bare α-Al2O3(0001), surface O atom (bonded to 3 Al, and to B of the adsorbate; 0.1 Å above the adsorbate-free surface's top heavy atom) beside intact adsorbed BF3, coverage 0.73 per nm² by r²SCAN+rVV10 (remark: partly dissociated, with a bond stretched by over 18%) → shortest O-Al bond distance 1.83 Å, longest O–Al bond 2.20 Å, O–B bond length to the adsorbate 1.49 Å